DFT results

Formula  Symmetry  System  Functional  Ionization energy [eV]
MgRuS₂  P3̄m1, trigonal  (011̄2) surface plane  r²SCAN  4.0